DFT results

[r2SCAN on HSE06 geometries] diamond cubic Si (Fd-3m), In on Si's site next to interstitial O, charge 0, spin 1/2, about Cs symmetry, nucleus: Si with 1 O at 1.64 Å and 3 Si at 2.33 to 2.35 Å, 3.18 Å from the atom with the most spin: net spin on the atom (in its Voronoi cell) = 0.011 electrons